DFT results

At the r2SCAN molecular dynamics level, the recoil ejection of AlBr from the surface of initially clean Al(111) surface with Br at a coverage of 3.6 × 10¹⁴ cm⁻² (single trajectory, recoil energy 2.862 eV, whole AlBr group kicked along the outward surface normal, 6 Al–Al bonds to the surface, group's Al atom 2.35 Å below the topmost atom, 0.83 nm² cell, 0 K) shows a restoring force on AlBr at 23.44 fs of 0.49 eV/Å, a restoring force on AlBr at 46.82 fs of 1.14 eV/Å, a restoring force on AlBr at 74.09 fs of 1.50 eV/Å, a restoring force on AlBr at 105.25 fs of 1.33 eV/Å, a restoring force on AlBr at 152 fs of 0.64 eV/Å and a restoring force on AlBr at 222.13 fs of 0.21 eV/Å.